Calculated properties

Formula	Symmetry	Method	Mass per unit volume [g/cm^3]	E_compound − E_competing phases [meV/atom]	Energy of cohesion [eV per atom]
Rb2Au2Sb	P-3m1, trigonal	r2SCAN	6.57	43	2.65